We ran r2SCAN meta-GGA on the point defect V_Sc[0] (next to 3 As, 2 Ge and 10 Sc) in Sc10Ge3As3 (space group P-62m) (32-atom supercell) and found that its D(E) averaged from about 0.4 eV below to about 0.4 eV above EF is 0.677 states/eV per atom.
When a neutral P vacancy (next to 1 Nb and 5 Ta) in Ta4NbWP6 (space group Imm2) (36-atom cell) is calculated with HSE06 hybrid DFT, the D(E) averaged from about 0.4 eV below to about 0.4 eV above EF is 0.284 states/eV per atom.
We ran HSE06 hybrid DFT on the point defect Zn_i[0] in La2Pd3ZnGe4 (space group P-4m2) (30-atom supercell) and found that its D(E) averaged from about 0.4 eV below to about 0.4 eV above EF is 0.299 states/eV per atom.
We ran GGA-PBEsol on Co5Pd (space group P-3m1) and found that its D(E) averaged from about 0.4 eV below to about 0.4 eV above EF is 0.980 states/eV per atom, its spin polarisation near the Fermi level is -49.74 % and its maximum local spin moment is 1.801 Bohr magnetons.
We ran HSE12s on Sc2W2C3 (space group P-1) and found that its D(E) averaged from about 0.4 eV below to about 0.4 eV above EF is 0.265 states/eV per atom.
We ran HSE06 hybrid DFT on the point defect Ga_Si in ZrCo3Si2 (space group P6/mmm) (1-in-12 replacement) and found that its D(E) averaged from about 0.4 eV below to about 0.4 eV above EF is 0.320 states/eV per atom.
We ran GGA-PBEsol on Pd3Pt2NiGe3 (space group Pm) and found that its D(E) averaged from about 0.4 eV below to about 0.4 eV above EF is 0.264 states/eV per atom.
When the point defect B_i[0] in Pd3Pb2Te2 (space group Pmmn) (28-atom supercell) is calculated with HSEsol, the D(E) averaged from about 0.4 eV below to about 0.4 eV above EF is 0.266 states/eV per atom.